Calculated properties

crystal, space group, method, remark, Y₂Sc₃In₃N₈–Y₂Al₃In₃N₈ mixing energy (Cmm2 endmembers as reference) [meV atom⁻¹]
ordered YScAl₀.₅In₁.₅N₄, "P2, monoclinic", optB88-vdW, doubtful: it includes the strain energy of another functional's geometry, 68.97